Relaxed structures from a DFT study of SiH2I2 adsorbed on Ni/Si-terminated NiSi(111) precovered with 1.9 (EtCp) per nm²

They can include metastable forms and reference structures, such as a clean host or a free molecule. Learned potentials proposed many of the starting structures, and made any amorphous part.

A slab (C21H29I2Ni56Si65), relaxed in rev-vdW-DF2 with the first 68 atoms held:
173
Lattice="12.7812 0 0 -2.3901 12.0786 0 0 0 27.5" pbc="T T F"
Si 12.391 1.375 6
Si 5.402 4.395 6
Si 11.195 7.415 6
Si 4.207 10.434 6
Ni 7.761 0.351 6.214
Ni 0.773 3.371 6.214
Ni 6.566 6.391 6.214
Ni -0.422 9.41 6.214
Si 2.795 2.331 6.349
Si 8.588 5.351 6.349
Si 1.6 8.37 6.349
Si 7.393 11.39 6.349
Si 8.068 2.721 6.425
Si 1.08 5.741 6.425
Si 6.873 8.76 6.425
Si -0.115 11.78 6.425
Ni 10.09 1.681 6.56
Ni 3.102 4.701 6.56
Ni 8.895 7.721 6.56
Ni 1.907 10.74 6.56
Si 5.46 0.657 6.774
Si 11.253 3.677 6.774
Si 4.265 6.697 6.774
Si 10.058 9.716 6.774
Ni 4.741 2.824 7.511
Ni 10.534 5.844 7.511
Ni 3.546 8.863 7.511
Ni 9.339 11.883 7.511
Ni 1.213 1.257 7.78
Ni 7.007 4.277 7.78
Ni 0.018 7.296 7.78
Ni 5.811 10.316 7.78
Si 7.483 0.404 8.517
Si 0.494 3.424 8.517
Si 6.288 6.443 8.517
Si -0.701 9.463 8.517
Ni 8.646 2.4 8.731
Ni 1.658 5.42 8.731
Ni 7.451 8.439 8.731
Ni 0.463 11.459 8.731
Si 10.668 1.36 8.866
Si 3.16 1.75 8.942
Si 3.68 4.379 8.866
Si 8.953 4.77 8.942
Si 9.473 7.399 8.866
Si 1.965 7.789 8.942
Si 2.485 10.419 8.866
Si 7.758 10.809 8.942
Ni 5.182 0.71 9.077
Ni 10.975 3.73 9.077
Ni 3.987 6.749 9.077
Ni 9.78 9.769 9.077
Si 6.345 2.706 9.291
Si -0.643 5.725 9.291
Si 5.15 8.745 9.291
Si -1.838 11.765 9.291
Ni -0.167 1.853 10.028
Ni 5.627 4.873 10.028
Ni -1.362 7.892 10.028
Ni 4.432 10.912 10.028
Ni 9.087 0.286 10.296
Ni 2.099 3.305 10.296
Ni 7.892 6.325 10.296
Ni 0.903 9.345 10.296
Si 8.368 2.453 11.033
Si 1.38 5.472 11.033
Si 7.173 8.492 11.033
Si 0.185 11.512 11.033
Ni 8.338 10.489 11.213
Ni 3.737 1.449 11.269
Ni 9.537 4.482 11.262
Ni 2.54 7.499 11.255
Si 5.783 0.389 11.398
Si 11.043 0.754 11.439
Si 11.546 3.409 11.385
Si 4.04 3.819 11.421
Si 4.555 6.437 11.396
Si 9.85 6.81 11.437
Si 10.348 9.435 11.39
Si 2.862 9.838 11.453
Ni 6.061 2.736 11.56
Ni -0.903 5.751 11.573
Ni 4.891 8.782 11.586
Ni -2.1 11.771 11.563
Si 1.442 1.724 11.8
Si 7.262 4.723 11.772
Si 0.271 7.765 11.813
Si 6.055 10.803 11.836
Ni 7.728 0.892 12.597
Ni 0.653 3.923 12.62
Ni 6.45 6.914 12.606
Ni -0.526 9.952 12.613
Ni 9.955 2.334 12.775
Ni 2.956 5.399 12.784
Ni 8.724 8.347 12.789
Ni 1.78 11.429 12.801
Ni 11.668 0.377 13.64
Si 3.392 1.395 13.638
Ni 4.519 3.428 13.621
Ni 10.384 6.403 13.647
Si 2.246 7.456 13.65
Si 8.09 10.441 13.577
Si 9.213 4.38 13.669
Ni 3.408 9.5 13.675
Si 6.465 2.348 13.949
Ni 6.883 4.589 13.936
Si 10.623 8.744 13.939
Ni 1.119 1.726 14.023
Si 11.832 2.718 13.961
Si 4.867 5.699 14.009
Ni -0.085 7.76 14.027
Si 5.518 8.556 14.009
Si -1.362 11.575 14.05
Si 3.685 11.904 13.969
Si -0.235 5.532 14.058
Ni 5.724 10.839 14.136
Si 9.503 0.68 14.227
Si 2.343 3.771 14.215
Si 8.127 6.66 14.229
Si 1.181 9.766 14.22
H 6.125 10.344 15.53
C 5.904 7.694 15.717
C 10.826 9.396 15.739
C -1.045 10.657 15.75
C 12.051 3.334 15.775
C 0.133 4.627 15.767
C 5.012 6.428 15.807
C 7.351 7.163 15.943
C 0.402 10.125 15.95
C 1.602 4.137 15.953
H 7.537 1.296 16.232
H 4.023 6.628 16.25
C -1.058 8.283 16.226
Si 5.737 11.984 16.176
C 0.2 2.263 16.287
H 11.104 3.424 16.331
H 9.887 9.525 16.299
C 0.239 8.698 16.405
H 3.521 2.058 16.457
C 1.481 2.718 16.455
H -1.446 7.311 16.538
H 7.994 7.89 16.468
H 5.644 8.406 16.523
H -0.165 1.285 16.607
H 2.223 4.8 16.575
H -0.153 5.29 16.603
C 5.863 5.444 16.56
H 1.041 10.747 16.594
H -1.324 11.327 16.582
H 9.122 5.09 16.653
C 7.147 5.865 16.683
H 2.312 8.284 16.71
H 5.476 4.496 16.939
H 1.246 6.881 16.941
C 2.626 2.005 17.107
C 1.335 7.964 17.114
H 2.381 0.938 17.226
H 7.598 3.136 17.239
C 8.286 5.193 17.378
I 3.908 10.963 17.727
I 7.723 11.856 17.765
C 7.963 3.841 18.002
H 8.671 5.892 18.147
H 3.279 3.669 18.379
C 2.983 2.613 18.473
H 8.854 3.395 18.467
C 1.291 8.25 18.624
H 7.187 3.931 18.777
H 1.339 9.33 18.826
H 3.826 2.066 18.918
H 2.145 7.777 19.13
H 0.362 7.862 19.067
H 2.13 2.56 19.165

A slab (C21H29I2Ni56Si65), relaxed in rev-vdW-DF2 with the first 68 atoms held:
173
Lattice="12.7812 0 0 -2.3901 12.0786 0 0 0 27.5" pbc="T T F"
Si 12.391 1.375 6
Si 5.402 4.395 6
Si 11.195 7.415 6
Si 4.207 10.434 6
Ni 7.761 0.351 6.214
Ni 0.773 3.371 6.214
Ni 6.566 6.391 6.214
Ni -0.422 9.41 6.214
Si 2.795 2.331 6.349
Si 8.588 5.351 6.349
Si 1.6 8.37 6.349
Si 7.393 11.39 6.349
Si 8.068 2.721 6.425
Si 1.08 5.741 6.425
Si 6.873 8.76 6.425
Si -0.115 11.78 6.425
Ni 10.09 1.681 6.56
Ni 3.102 4.701 6.56
Ni 8.895 7.721 6.56
Ni 1.907 10.74 6.56
Si 5.46 0.657 6.774
Si 11.253 3.677 6.774
Si 4.265 6.697 6.774
Si 10.058 9.716 6.774
Ni 4.741 2.824 7.511
Ni 10.534 5.844 7.511
Ni 3.546 8.863 7.511
Ni 9.339 11.883 7.511
Ni 1.213 1.257 7.78
Ni 7.007 4.277 7.78
Ni 0.018 7.296 7.78
Ni 5.811 10.316 7.78
Si 7.483 0.404 8.517
Si 0.494 3.424 8.517
Si 6.288 6.443 8.517
Si -0.701 9.463 8.517
Ni 8.646 2.4 8.731
Ni 1.658 5.42 8.731
Ni 7.451 8.439 8.731
Ni 0.463 11.459 8.731
Si 10.668 1.36 8.866
Si 3.16 1.75 8.942
Si 3.68 4.379 8.866
Si 8.953 4.77 8.942
Si 9.473 7.399 8.866
Si 1.965 7.789 8.942
Si 2.485 10.419 8.866
Si 7.758 10.809 8.942
Ni 5.182 0.71 9.077
Ni 10.975 3.73 9.077
Ni 3.987 6.749 9.077
Ni 9.78 9.769 9.077
Si 6.345 2.706 9.291
Si -0.643 5.725 9.291
Si 5.15 8.745 9.291
Si -1.838 11.765 9.291
Ni -0.167 1.853 10.028
Ni 5.627 4.873 10.028
Ni -1.362 7.892 10.028
Ni 4.432 10.912 10.028
Ni 9.087 0.286 10.296
Ni 2.099 3.305 10.296
Ni 7.892 6.325 10.296
Ni 0.903 9.345 10.296
Si 8.368 2.453 11.033
Si 1.38 5.472 11.033
Si 7.173 8.492 11.033
Si 0.185 11.512 11.033
Ni 8.338 10.489 11.215
Ni 3.737 1.449 11.27
Ni 9.536 4.481 11.26
Ni 2.54 7.5 11.254
Si 5.783 0.387 11.399
Si 11.044 0.753 11.438
Si 11.547 3.409 11.383
Si 4.041 3.82 11.415
Si 4.556 6.441 11.392
Si 9.851 6.81 11.436
Si 10.349 9.436 11.389
Si 2.863 9.836 11.457
Ni 6.061 2.734 11.557
Ni -0.903 5.751 11.571
Ni 4.894 8.784 11.589
Ni -2.099 11.771 11.562
Si 1.441 1.724 11.804
Si 7.26 4.723 11.777
Si 0.271 7.765 11.813
Si 6.055 10.804 11.84
Ni 7.73 0.891 12.597
Ni 0.654 3.923 12.62
Ni 6.45 6.917 12.61
Ni -0.525 9.952 12.613
Ni 9.955 2.333 12.774
Ni 2.953 5.398 12.778
Ni 8.726 8.351 12.788
Ni 1.782 11.429 12.803
Ni 11.671 0.377 13.638
Si 3.392 1.394 13.639
Ni 4.518 3.427 13.613
Ni 10.391 6.402 13.644
Si 2.249 7.456 13.649
Si 8.091 10.443 13.58
Si 9.215 4.379 13.66
Ni 3.414 9.499 13.682
Si 6.466 2.35 13.944
Ni 6.881 4.594 13.945
Si 10.626 8.743 13.938
Ni 1.12 1.726 14.032
Si 11.833 2.72 13.956
Si 4.861 5.706 13.992
Ni -0.081 7.759 14.027
Si 5.529 8.555 14.029
Si 3.687 11.906 13.973
Si -0.23 5.53 14.06
Ni 5.724 10.842 14.145
Si -1.361 11.574 14.051
Si 9.508 0.68 14.229
Si 2.345 3.771 14.213
Si 8.139 6.66 14.219
Si 1.184 9.765 14.22
H 6.122 10.344 15.535
C 5.921 7.666 15.73
C 10.83 9.391 15.739
C 12.053 3.33 15.771
C 0.137 4.622 15.768
C 5.014 6.409 15.797
C -1.043 10.653 15.751
C 7.366 7.119 15.941
C 0.405 10.123 15.95
C 1.606 4.131 15.952
C -1.052 8.278 16.223
Si 5.762 12.014 16.182
H 7.593 1.34 16.288
C 0.204 2.252 16.268
H 11.11 3.415 16.334
H 4.033 6.603 16.258
H 9.891 9.518 16.3
C 1.486 2.707 16.438
C 0.244 8.695 16.402
H 3.535 2.07 16.462
H 9.079 4.863 16.52
C 5.865 5.387 16.496
H -1.437 7.304 16.534
H 8.007 7.824 16.494
H 5.67 8.371 16.546
H -0.162 1.275 16.588
H 2.225 4.787 16.581
H -0.149 5.283 16.606
C 7.159 5.783 16.616
H 1.044 10.745 16.594
H -1.323 11.322 16.584
H 2.318 8.284 16.705
H 5.481 4.425 16.845
H 1.254 6.879 16.936
C 2.629 1.993 17.094
C 1.342 7.962 17.11
H 2.396 0.92 17.185
C 8.276 5.03 17.266
H 7.919 4.032 17.57
I 3.906 10.991 17.712
I 7.746 11.815 17.767
H 9.292 6.747 18.175
H 3.232 3.637 18.416
C 2.95 2.575 18.48
C 8.879 5.769 18.469
C 1.299 8.248 18.62
H 1.349 9.328 18.822
H 3.792 2.03 18.93
H 9.694 5.179 18.914
H 2.154 7.774 19.125
H 0.371 7.859 19.064
H 2.084 2.494 19.153
H 8.121 5.947 19.246

A slab (C21H29I2Ni56Si65), relaxed in rev-vdW-DF2 with the first 68 atoms held:
173
Lattice="12.7812 0 0 -2.3901 12.0786 0 0 0 27.5" pbc="T T F"
Si 12.391 1.375 6
Si 5.402 4.395 6
Si 11.195 7.415 6
Si 4.207 10.434 6
Ni 7.761 0.351 6.214
Ni 0.773 3.371 6.214
Ni 6.566 6.391 6.214
Ni -0.422 9.41 6.214
Si 2.795 2.331 6.349
Si 8.588 5.351 6.349
Si 1.6 8.37 6.349
Si 7.393 11.39 6.349
Si 8.068 2.721 6.425
Si 1.08 5.741 6.425
Si 6.873 8.76 6.425
Si -0.115 11.78 6.425
Ni 10.09 1.681 6.56
Ni 3.102 4.701 6.56
Ni 8.895 7.721 6.56
Ni 1.907 10.74 6.56
Si 5.46 0.657 6.774
Si 11.253 3.677 6.774
Si 4.265 6.697 6.774
Si 10.058 9.716 6.774
Ni 4.741 2.824 7.511
Ni 10.534 5.844 7.511
Ni 3.546 8.863 7.511
Ni 9.339 11.883 7.511
Ni 1.213 1.257 7.78
Ni 7.007 4.277 7.78
Ni 0.018 7.296 7.78
Ni 5.811 10.316 7.78
Si 7.483 0.404 8.517
Si 0.494 3.424 8.517
Si 6.288 6.443 8.517
Si -0.701 9.463 8.517
Ni 8.646 2.4 8.731
Ni 1.658 5.42 8.731
Ni 7.451 8.439 8.731
Ni 0.463 11.459 8.731
Si 10.668 1.36 8.866
Si 3.16 1.75 8.942
Si 3.68 4.379 8.866
Si 8.953 4.77 8.942
Si 9.473 7.399 8.866
Si 1.965 7.789 8.942
Si 2.485 10.419 8.866
Si 7.758 10.809 8.942
Ni 5.182 0.71 9.077
Ni 10.975 3.73 9.077
Ni 3.987 6.749 9.077
Ni 9.78 9.769 9.077
Si 6.345 2.706 9.291
Si -0.643 5.725 9.291
Si 5.15 8.745 9.291
Si -1.838 11.765 9.291
Ni -0.167 1.853 10.028
Ni 5.627 4.873 10.028
Ni -1.362 7.892 10.028
Ni 4.432 10.912 10.028
Ni 9.087 0.286 10.296
Ni 2.099 3.305 10.296
Ni 7.892 6.325 10.296
Ni 0.903 9.345 10.296
Si 8.368 2.453 11.033
Si 1.38 5.472 11.033
Si 7.173 8.492 11.033
Si 0.185 11.512 11.033
Ni 3.735 1.425 11.233
Ni 8.342 10.504 11.245
Ni 9.536 4.467 11.272
Ni 2.541 7.494 11.265
Si 5.737 0.366 11.412
Si 11.548 3.376 11.415
Si 4.527 6.399 11.417
Si 9.832 6.837 11.415
Si 10.349 9.45 11.407
Si 2.861 9.824 11.439
Si 11.046 0.76 11.506
Si 4.045 3.77 11.465
Ni 6.081 2.713 11.563
Ni -0.937 5.743 11.554
Ni 4.887 8.758 11.571
Ni -2.095 11.798 11.604
Si 7.25 4.732 11.735
Si 6.077 10.77 11.733
Si 1.448 1.738 11.778
Si 0.268 7.737 11.794
Ni 0.703 3.904 12.536
Ni 7.642 0.877 12.595
Ni 6.425 6.923 12.604
Ni -0.529 9.925 12.613
Ni 9.949 2.346 12.829
Ni 2.95 5.307 12.839
Ni 8.728 8.382 12.8
Ni 1.748 11.362 12.802
Si 3.417 1.318 13.637
Si 9.14 4.379 13.649
Ni 10.275 6.421 13.608
Ni 3.402 9.405 13.646
Si 8.027 10.459 13.647
Ni 11.607 0.431 13.744
Ni 4.617 3.362 13.669
Si 2.226 7.377 13.662
Ni 6.855 4.695 13.887
Si -0.564 5.324 13.919
Ni 5.69 10.738 13.874
Ni 1.081 1.73 13.96
Si 6.768 2.485 14.022
Si 11.887 2.824 14.036
Si 4.826 5.693 14.041
Ni -0.114 7.577 13.98
Si 5.553 8.534 14.034
Si 10.654 8.712 13.964
Si 3.644 11.715 14.026
Si -1.361 11.588 14.074
Si 9.332 0.641 14.222
Si 2.392 3.551 14.223
Si 8.082 6.708 14.225
Si 1.167 9.655 14.212
C 7.128 1.633 15.732
C 6.211 0.384 15.824
C 5.005 6.419 15.844
C 5.902 7.684 15.756
C 10.838 9.383 15.772
C -1.024 10.637 15.75
C 0.414 10.072 15.947
C 8.567 1.086 15.955
C 7.35 7.151 15.967
H 5.225 0.604 16.263
H 4.019 6.607 16.295
H 9.869 9.559 16.267
C -1.09 8.312 16.402
H 9.217 1.803 16.483
H 6.877 2.352 16.533
H 7.996 7.871 16.495
H 7.677 10.616 16.491
H 1.069 10.739 16.533
H 9.084 4.934 16.567
C 5.862 5.428 16.577
H 0.865 5.937 16.623
H 2.232 8.074 16.571
H 5.648 8.402 16.558
C 0.205 8.706 16.553
H -1.273 11.322 16.582
C 4.661 11.472 16.576
C 7.153 5.833 16.678
H 11.291 7.346 16.715
C 5.958 11.856 16.676
H 5.477 4.475 16.95
H 4.266 10.525 16.955
C 1.333 7.978 17.213
C 8.288 5.101 17.322
C 7.08 11.084 17.302
H 10.942 0.604 17.544
I 2.797 2.017 17.517
C 1.075 6.51 17.541
H 7.946 4.105 17.647
H 6.66 10.255 17.896
H 1.951 6.058 18.029
H 1.591 8.538 18.135
H 0.215 6.392 18.219
H 9.276 6.846 18.207
C 8.026 11.934 18.157
C 8.895 5.859 18.511
H 8.79 11.3 18.632
H 2.1 11.647 18.837
H 9.735 5.295 18.941
H 9.87 0.385 18.952
Si 4.122 0.936 19.299
H 8.145 6.016 19.3
I 6.214 2.149 19.765
H 3.341 0.878 20.564

A slab (C21H29I2Ni56Si65), relaxed in rev-vdW-DF2 with the first 68 atoms held:
173
Lattice="12.7812 0 0 -2.3901 12.0786 0 0 0 32.5" pbc="T T F"
Si 12.391 1.375 6
Si 5.402 4.395 6
Si 11.195 7.415 6
Si 4.207 10.434 6
Ni 7.761 0.351 6.214
Ni 0.773 3.371 6.214
Ni 6.566 6.391 6.214
Ni -0.422 9.41 6.214
Si 2.795 2.331 6.349
Si 8.588 5.351 6.349
Si 1.6 8.37 6.349
Si 7.393 11.39 6.349
Si 8.068 2.721 6.425
Si 1.08 5.741 6.425
Si 6.873 8.76 6.425
Si -0.115 11.78 6.425
Ni 10.09 1.681 6.56
Ni 3.102 4.701 6.56
Ni 8.895 7.721 6.56
Ni 1.907 10.74 6.56
Si 5.46 0.657 6.774
Si 11.253 3.677 6.774
Si 4.265 6.697 6.774
Si 10.058 9.716 6.774
Ni 4.741 2.824 7.511
Ni 10.534 5.844 7.511
Ni 3.546 8.863 7.511
Ni 9.339 11.883 7.511
Ni 1.213 1.257 7.78
Ni 7.007 4.277 7.78
Ni 0.018 7.296 7.78
Ni 5.811 10.316 7.78
Si 7.483 0.404 8.517
Si 0.494 3.424 8.517
Si 6.288 6.443 8.517
Si -0.701 9.463 8.517
Ni 8.646 2.4 8.731
Ni 1.658 5.42 8.731
Ni 7.451 8.439 8.731
Ni 0.463 11.459 8.731
Si 10.668 1.36 8.866
Si 3.16 1.75 8.942
Si 3.68 4.379 8.866
Si 8.953 4.77 8.942
Si 9.473 7.399 8.866
Si 1.965 7.789 8.942
Si 2.485 10.419 8.866
Si 7.758 10.809 8.942
Ni 5.182 0.71 9.077
Ni 10.975 3.73 9.077
Ni 3.987 6.749 9.077
Ni 9.78 9.769 9.077
Si 6.345 2.706 9.291
Si -0.643 5.725 9.291
Si 5.15 8.745 9.291
Si -1.838 11.765 9.291
Ni -0.167 1.853 10.028
Ni 5.627 4.873 10.028
Ni -1.362 7.892 10.028
Ni 4.432 10.912 10.028
Ni 9.087 0.286 10.296
Ni 2.099 3.305 10.296
Ni 7.892 6.325 10.296
Ni 0.903 9.345 10.296
Si 8.368 2.453 11.033
Si 1.38 5.472 11.033
Si 7.173 8.492 11.033
Si 0.185 11.512 11.033
Ni 3.734 1.424 11.236
Ni 8.341 10.503 11.245
Ni 9.537 4.466 11.274
Ni 2.541 7.493 11.263
Si 5.737 0.365 11.414
Si 11.551 3.376 11.418
Si 4.525 6.397 11.419
Si 9.832 6.836 11.416
Si 10.347 9.448 11.409
Si 2.86 9.823 11.442
Si 11.045 0.759 11.505
Si 4.042 3.769 11.473
Ni 6.08 2.713 11.564
Ni -0.937 5.742 11.554
Ni 4.886 8.758 11.57
Ni -2.095 11.795 11.603
Si 7.251 4.732 11.731
Si 6.076 10.771 11.73
Si 1.446 1.739 11.778
Si 0.268 7.737 11.789
Ni 0.706 3.905 12.539
Ni 7.64 0.881 12.595
Ni 6.425 6.925 12.6
Ni -0.527 9.924 12.609
Ni 9.95 2.346 12.83
Ni 2.95 5.308 12.848
Ni 8.727 8.379 12.804
Ni 1.75 11.362 12.807
Si 3.41 1.315 13.642
Si 9.135 4.377 13.649
Ni 10.272 6.421 13.61
Si 8.022 10.456 13.647
Ni 11.607 0.43 13.74
Ni 4.619 3.357 13.682
Si 2.227 7.381 13.662
Ni 3.401 9.413 13.65
Ni 6.851 4.695 13.878
Si -0.565 5.325 13.922
Ni 5.684 10.743 13.867
Ni 1.082 1.734 13.962
Si 6.779 2.489 14.025
Si 11.888 2.825 14.036
Si 4.828 5.695 14.049
Ni -0.117 7.578 13.97
Si 5.556 8.539 14.027
Si 10.654 8.712 13.963
Si 3.641 11.724 14.043
Si -1.356 11.59 14.066
Si 9.332 0.637 14.218
Si 2.4 3.545 14.232
Si 8.076 6.701 14.228
Si 1.165 9.65 14.212
C 7.142 1.643 15.739
C -1.025 10.644 15.743
C 6.211 0.404 15.844
C 4.999 6.439 15.848
C 5.902 7.698 15.751
C 10.83 9.396 15.769
C 0.41 10.071 15.948
C 8.577 1.081 15.956
C 7.345 7.156 15.971
H 5.228 0.633 16.287
H 4.008 6.641 16.285
H 9.857 9.582 16.252
C -1.109 8.328 16.415
H 9.237 1.791 16.481
H 6.908 2.373 16.536
H 7.998 7.879 16.488
H 5.652 8.422 16.548
H 7.513 10.417 16.474
H 1.07 10.738 16.528
H 9.043 4.905 16.597
C 5.843 5.46 16.61
H 2.2 8.04 16.574
C 0.188 8.713 16.564
H -1.271 11.334 16.572
C 4.656 11.489 16.6
H 0.781 5.936 16.685
C 7.136 5.853 16.705
H 11.263 7.368 16.735
C 5.96 11.854 16.679
H 5.45 4.514 16.989
H 4.251 10.551 16.99
H 11.127 0.387 17.101
C 1.307 7.976 17.228
C 7.081 11.052 17.277
C 8.262 5.116 17.357
C 1.018 6.522 17.588
H 7.903 4.14 17.721
C 8.218 11.882 17.879
H 6.668 10.353 18.023
H 1.89 6.058 18.072
H 1.589 8.547 18.135
H 9.328 6.848 18.172
H 0.166 6.439 18.28
H 8.964 11.227 18.354
C 8.903 5.893 18.515
H 10.235 0.506 18.639
H 9.717 5.307 18.97
H 8.162 6.115 19.297
I 7.421 1.851 19.968
H 10.263 2.668 21.301
H 9.746 0.28 21.584
Si 9.217 1.667 21.639
I 8.414 2.101 23.915
